DFT-LDA gives AlZn8 (R-3m, #166) a spin-fluctuation repulsion parameter μₛ of 0.04.

DFT-LDA gives Tc2Zr (Fd-3m, #227) a spin-fluctuation repulsion parameter μₛ of 0.18.

DFT-LDA predicts that LiPdTl2 (Fm-3m, #225) has a spin-fluctuation repulsion parameter μₛ of 0.03.

DFT-LDA gives rocksalt scandium monosulphide a spin-fluctuation repulsion parameter μₛ of 0.10.